Calculations on Si(OEt)4 adsorbed on Ru(0001), with a full layer of H in fcc hollows (molecularly adsorbed at 0.99 per nm²) with rev-vdW-DF2 (remark: not checked against measurements) yield a ΔE_ads (negative means binding) of -0.83 eV.
Calculations on Sc incorporated on the Al sublattice (Sc_Al) in CsCl-type AlRu with DFT-PBEsol (remark: not checked against measurements) yield a relaxation volume ΔV_rel of 5.6 Å3, a biaxial strain coefficient of the formation energy, (001) plane, tensile strain positive of -81 meV/% and a strain coefficient of the formation energy for uniaxial stress along [100], tension positive of -27 meV/%.
With ωB97M-V//ωB97X-D3(BJ), we obtain for gaseous MoO2(OiPr) (name: isopropoxodioxomolybdenum) a ΔE_relax (cation, neutral geometry → cation geometry) of -0.34 eV and an E(anion//anion) − E(anion//neutral) of -0.21 eV.
Calculations on a Nb atom (bonded to 5 Cl, and to N of the surface) of intact adsorbed NbCl5 on β-Si3N4(0001) with 6.0 NH2 and 6.0 NH per nm² (coverage 0.67 per nm²) with r2SCAN+rVV10 yield a minimum Nb–Cl bond length of 2.29 Å, a largest bonded Nb–Cl distance of 2.35 Å, an adsorbate–substrate bond distance d(Nb–N) of 2.34 Å and a z coordinate relative to the highest non-hydrogen atom of the slab without adsorbate of 2.4 Å.
With PBEsol on HSE06 geometries, we obtain for Ge on Si's site next to interstitial N in diamond cubic Si (space group Fd-3m) (charge 0, spin 1/2, about Cs symmetry, nucleus: Si with 1 N at 1.73 Å and 3 Si at 2.29 to 2.66 Å, with the most spin) a spin-up minus spin-down electron count in the atom's Voronoi cell of 0.297 electrons.
Calculations on the reaction Sn (adatom) + Si (top layer) → Sn (top layer) + Si (adatom) (an adatom's exchange into the top layer) on clean Si(001)-2x1 with its in-plane lattice constant changed by −3.0% (surface cell area 2.22 nm²) with HSE06-D3(BJ)//r2SCAN+rVV10 (remark: not checked against measurements) yield an energy of the products relative to the reactants of 0.64 eV and a reaction energy to the product, at the best site found of 0.28 eV.
Calculations on the gas-phase dissociation (CF3)2C=CH2 → CF3CCH2 + CF3 (parent molecule: hexafluoroisobutene) with CCSD(T)//ωB97X-D3(BJ) (remark: not checked against measurements) yield a BDE(0 K) of 4.57 eV.
Calculations on (Zn, Ge)-codoped w-AlN with Zn on 8.33% and Ge on 8.33% of cation sites (stress-free, Al40Zn4Ge4N48 SQS supercell, one configuration) with r2SCAN+rVV10 yield a mean Born effective charge of aluminum at right angles to the c axis of 2.56 e, a mean BEC of Al along c of 2.70 e, a mean Born effective charge of zinc at right angles to the c axis of 1.75 e, a mean BEC of Zn along c of 1.90 e, a mean Born effective charge of germanium at right angles to the c axis of 3.02 e and a mean BEC of Ge along c of 3.27 e.